formula, space group, theory, result
TiTaWMo, Pmmm, HSEsol, lowest ω_opt(Γ) (< 0 if imaginary) 128.4 cm^-1
Rb3TaS2Se2, Fmm2, PBEsol, lowest ω_opt(Γ) (< 0 if imaginary) 41.27 cm^-1; average electronic part of the relative permittivity 3.897; isotropically averaged refractive index n(λ → ∞) 1.974